First-principles data

[DFT (r2SCAN)] Ir5Cr (space group No. 38), neutral V_Ir defect (site 2 of 5), supercell of 36 atoms: mean radial displacement of the defect's first coordination shell (positive outward) = -0.034 Å, largest displacement magnitude among host-lattice atoms = 0.076 Å
[DFT (r2SCAN)] LaYInGa (space group P4mm), neutral In-on-La antisite, 32-atom cell: mean radial displacement of the defect's first coordination shell (positive outward) = -0.092 Å, largest displacement magnitude among host-lattice atoms = 0.620 Å
[hybrid DFT (HSE06)] SiO2 (space group Pmma), neutral O vacancy (site 4 of 4), 36-atom cell: mean radial displacement of the defect's first coordination shell (positive outward) = -0.313 Å, largest displacement magnitude among host-lattice atoms = 0.367 Å
[DFT (r2SCAN)] AlZnY2 (space group No. 225), neutral Zn_Al defect, supercell of 32 atoms: mean radial displacement of the defect's first coordination shell (positive outward) = -0.029 Å, largest displacement magnitude among host-lattice atoms = 0.029 Å
[DFT-PBEsol] RuCeSiH (space group No. 129), neutral V_Si defect, supercell of 32 atoms: mean radial displacement of the defect's first coordination shell (positive outward) = -0.076 Å, largest displacement magnitude among host-lattice atoms = 0.078 Å
[DFT (r2SCAN)] AlCuRh2 (space group No. 123), neutral Cu_Al defect, supercell of 32 atoms: mean radial displacement of the defect's first coordination shell (positive outward) = 0.021 Å, largest displacement magnitude among host-lattice atoms = 0.033 Å
[DFT (r2SCAN)] Zn4MgS3Te2 (space group No. 8), neutral V_Te defect (next to 3 Mg and 1 Zn), supercell of 30 atoms: mean radial displacement of the defect's first coordination shell (positive outward) = -0.297 Å, largest displacement magnitude among host-lattice atoms = 0.539 Å
[DFT (r2SCAN)] NiHfSi (space group No. 166), neutral Hf_Ni defect (7-fold site), supercell of 36 atoms: mean radial displacement of the defect's first coordination shell (positive outward) = 0.072 Å, largest displacement magnitude among host-lattice atoms = 0.091 Å
[DFT (r2SCAN)] BiCu4P10 (space group No. 160), neutral V_P defect (site 2 of 4), supercell of 30 atoms: mean radial displacement of the defect's first coordination shell (positive outward) = 0.189 Å, largest displacement magnitude among host-lattice atoms = 0.676 Å
[DFT (r2SCAN)] ZnRb2AsH (space group No. 11), neutral V_H defect, supercell of 30 atoms: mean radial displacement of the defect's first coordination shell (positive outward) = -0.003 Å, largest displacement magnitude among host-lattice atoms = 0.053 Å
[DFT-PBEsol] Al3MnBa (space group No. 221), neutral V_Al defect, supercell of 40 atoms: mean radial displacement of the defect's first coordination shell (positive outward) = -0.044 Å, largest displacement magnitude among host-lattice atoms = 0.149 Å
[DFT-PBEsol] Al4Co3Ir (space group No. 123), neutral Co_Ir defect, supercell of 32 atoms: mean radial displacement of the defect's first coordination shell (positive outward) = -0.052 Å, largest displacement magnitude among host-lattice atoms = 0.052 Å
[DFT (r2SCAN)] MgInGaO4 (space group Imma), neutral In vacancy, 28-atom cell: mean radial displacement of the defect's first coordination shell (positive outward) = 0.078 Å, largest displacement magnitude among host-lattice atoms = 0.153 Å
[DFT (r2SCAN)] AgFr2SbCl6 (space group No. 225), neutral V_Cl defect, supercell of 30 atoms: mean radial displacement of the defect's first coordination shell (positive outward) = -0.099 Å, largest displacement magnitude among host-lattice atoms = 0.373 Å
[DFT (r2SCAN)] CuCo4Nb (space group No. 216), neutral V_Cu defect, supercell of 24 atoms: mean radial displacement of the defect's first coordination shell (positive outward) = 0.001 Å, largest displacement magnitude among host-lattice atoms = 0.002 Å
[DFT (r2SCAN)] SrCaPt (space group F-43m), neutral Pt vacancy, 48-atom cell: mean radial displacement of the defect's first coordination shell (positive outward) = 0.123 Å, largest displacement magnitude among host-lattice atoms = 0.496 Å